Calculated properties

Calculations on the (010) surface of LaPdIn2 (Cmcm) (ending in La over 2 In) with r2SCAN yield an outward relaxation of surface La atoms relative to the slab center of -0.22 angstrom.
Calculations on ordered GeTe₀.₅Se₀.₅(1 1 0) surface (Pmc2₁) (Ge₂TeSe-terminated, with Ge₂TeSe beneath) with r²SCAN+rVV10 yield an outward relaxation of surface Se atoms relative to the slab center of -0.27 angstrom and an outward relaxation of surface Te atoms relative to the slab center of -0.02 angstrom.
With r2SCAN, we obtain for Er₂Ni₂In(1 1 0) surface (Cmmm) (Er-terminated, with Ni beneath) an outward relaxation of surface Er atoms relative to the slab center of -0.13 angstrom.
With r²SCAN+rVV10, we obtain for CuZn(OH)₃Cl(0 0 1) surface (P2₁/m) (Cl-terminated, with 3 H beneath) an outward relaxation of surface Cl atoms relative to the slab center of -0.06 angstrom.
With r²SCAN+rVV10, we obtain for zirconium trisulfide(1 7 0) surface (Cmcm) (S-terminated, with S, S, Zr, S and Zr beneath) an outward relaxation of surface S atoms relative to the slab center of 0.00 angstrom.
Calculations on the (131) surface of Sr3Ir2C (C2/c) (ending in Sr (out of Sr3Ir2C) over Sr2Ir2C (out of Sr3Ir2C) and Sr3Ir2C) with r2SCAN yield an outward relaxation of surface Sr atoms relative to the slab center of -0.46 angstrom.
Calculations on YCr₂Si₂(1 0 3) surface (I4/mmm) (Cr-terminated, with Si beneath) with r2SCAN yield an outward relaxation of surface Cr atoms relative to the slab center of -0.11 angstrom.
Calculations on the (10-1) surface of Ba2ZnAsN (P21/m) (ending in As over Ba) with r²SCAN+rVV10 yield an outward relaxation of surface As atoms relative to the slab center of -0.38 angstrom.
With r²SCAN+U, we obtain for delafossite silver ferrite(01-12) surface (R-3m) (O-terminated, with AgFe beneath) an outward relaxation of surface O atoms relative to the slab center of -0.10 angstrom.
Calculations on the (101) surface of CaHf2Rh3 (P4/mmm) (ending in half a plane of CaRh over Rh) with r2SCAN yield an outward relaxation of surface Ca atoms relative to the slab center of -0.07 angstrom and an outward relaxation of surface Rh atoms relative to the slab center of -0.39 angstrom.
With r2SCAN, we obtain for Gd₂GeO₅(1 0 0) surface (P2₁/c) (terminated by 2 O, with Gd beneath) an outward relaxation of surface O atoms relative to the slab center of -0.03 angstrom.
With r2SCAN, we obtain for Ni₂CuAl₃(0 0 1) surface (P4/mmm) (terminated by half a layer of Cu, with Al beneath) an outward relaxation of surface Cu atoms relative to the slab center of -0.11 angstrom.